Simulation summary

Compound  Symmetry  Method  Field gradient Vzz (Li) [×10²¹ V/m²]  Field gradient's asymmetry (Li)  Quadrupole coupling size (Li) [MHz]  Highest NQR line (Li) [MHz]  Field gradient Vzz (W) [×10²¹ V/m²]  Field gradient's asymmetry (W)
Li2WF6  P42/mnm  r2SCAN+U  -0.051  0.28  0.049  0.025  -27.1  0.09